Simulation summary

- Si (space group Fd-3m), in shear on (111) along [11-2], other stresses relaxed: DFT-r2SCAN (remark: this method missed its lab check) τ_ideal (true shear stress, first peak) 9.25 GPa, ratio of ideal shear strength to shear modulus 0.153
- AlN (aluminum nitride) (space group P63mc), wurtzite structure, in shear on (10-10) along [-12-10], other stresses relaxed: HSE06 on r2SCAN geometries (remark: the same calculation in r2SCAN missed its lab check) ideal shear strength τ_max (estimated at the strain where the r2SCAN stress peaks) 19.3 GPa
- Au (gold) (space group Fm-3m), in shear on (001) along [110], other stresses relaxed: DFT-r2SCAN (remark: this method missed its lab check; in r2SCAN an instability sets in before the peak) τ_ideal (true shear stress, first peak) 1.71 GPa, ratio of ideal shear strength to shear modulus 0.072
- InP (space group F-43m), under a constant hydrostatic pressure of 8 GPa, in shear on (111) along [11-2], other stresses relaxed, stress and strain counted from the hydrostatic state: DFT-PBEsol (remark: not checked against measurements) τ_ideal (true shear stress, first peak) 2.57 GPa, critical engineering shear strain at the stress peak 24.5 %
- Cu (space group Fm-3m), in shear on (110) along [001], other stresses relaxed: RPBE (remark: the same calculation in r2SCAN missed its lab check; in r2SCAN an instability sets in before the peak) τ_ideal (true shear stress, first peak) 13.0 GPa
- GaN (gallium nitride) (space group P63mc), ordered substitutional alloy with Al occupying 1/4 of the Ga sites, wurtzite structure, neutral Ga3AlN4 cell of symmetry P3m1, Al fills whole (0001) planes, in shear on (10-10) along [-12-10], other stresses relaxed: HSE06 on r2SCAN geometries (remark: not checked against measurements; earlier instabilities weren't tested) ideal shear strength τ_max (estimated at the strain where the r2SCAN stress peaks) 20.7 GPa
- ZrB2 (zirconium diboride) (space group P6/mmm), AlB2-type structure, in shear on (11-20) along [0001], other stresses relaxed: DFT-r2SCAN (remark: this method missed its lab check; in r2SCAN an instability sets in before the peak) τ_ideal (true shear stress, first peak) 48.6 GPa, ratio of ideal shear strength to shear modulus 0.189
- NiAl (nickel monoaluminide) (space group Pm-3m), in shear on (110) along [001], other stresses relaxed: DFT-PBEsol (remark: the same calculation in r2SCAN missed its lab check; in r2SCAN an instability sets in before the peak) τ_ideal (true shear stress, first peak) 17.0 GPa
- Pt (platinum) (space group Fm-3m), in shear on (111) along [-1-12], other stresses relaxed: RPBE (remark: the same calculation in r2SCAN missed its lab check; sensitive to the electronic smearing; in r2SCAN an instability sets in before the peak) τ_ideal (true shear stress, first peak) 4.35 GPa
- GaAs (gallium arsenide) (space group F-43m), ordered substitutional alloy with Mg occupying 1/8 of the Ga sites, neutral Ga7MgAs8 cell of symmetry F-43m, in shear on (111) along [11-2], other stresses relaxed: HSE06 on r2SCAN geometries (remark: not checked against measurements; a rough estimate, from a coarse k-mesh; earlier instabilities weren't tested) ideal shear strength τ_max (estimated at the strain where the r2SCAN stress peaks) 5.26 GPa
- Mo (space group Im-3m), under a constant hydrostatic pressure of 4 GPa, in shear on (112) along [-1-11], other stresses relaxed, stress and strain counted from the hydrostatic state: DFT-PBEsol (remark: not checked against measurements) τ_ideal (true shear stress, first peak) 17.0 GPa, critical engineering shear strain at the stress peak 17.5 %
- TaN (tantalum nitride) (space group Fm-3m), in shear on (110) along [1-10], other stresses relaxed: DFT-PBEsol (remark: the same calculation in r2SCAN missed its lab check; in r2SCAN the structure is unstable, or nearly so, even before it's strained; earlier instabilities weren't tested) τ_ideal (true shear stress, first peak) 24.5 GPa